half-Heusler TaFeSb
functional: DFT (PBEsol)
enthalpy of formation: -0.4 eV/atom

Hf3ZrNi4Sn4 [P-43m]
functional: DFT (PBEsol)
enthalpy of formation: -0.7 eV/atom

tetragonal ordered Zr0.5Ti0.5WN2 [I-4m2]
functional: revPBE
remark: doubtful: it includes the strain energy of another functional's geometry
enthalpy of formation: -0.8 eV/atom

hexagonal Ta2NbCN2 [P-6m2]
functional: r2SCAN meta-GGA
enthalpy of formation: -1.0 eV/atom

AgSn3 [I4/mmm]
functional: DFT (PBE)
enthalpy of formation: 0.1 eV/atom

tetragonal ordered Ga0.5In0.5P [P-4m2]
functional: DFT (PBEsol)
enthalpy of formation: -0.3 eV/atom

tetragonal BPSe4 [I-4]
functional: r2SCAN meta-GGA
remark: doubtful: it includes the strain energy of another functional's geometry
enthalpy of formation: -0.1 eV/atom

cubic Ca3GeAs [Pm-3m]
functional: r2SCAN meta-GGA
enthalpy of formation: -0.6 eV/atom

TaNbGe2 [P-6m2]
functional: DFT (PBE)
remark: doubtful: it includes the strain energy of another functional's geometry
enthalpy of formation: 0.3 eV/atom

tetragonal Nb3Al5 [P4/mmm]
functional: PET-OMat-S (machine-learned potential)
enthalpy of formation: -0.3 eV/atom

T2-MgAl2C2 [P-3m1]
functional: r2SCAN meta-GGA
enthalpy of formation: -0.3 eV/atom

orthorhombic SrLaBi [Imm2]
functional: vdW-DF
remark: doubtful: it includes the strain energy of another functional's geometry
enthalpy of formation: -0.7 eV/atom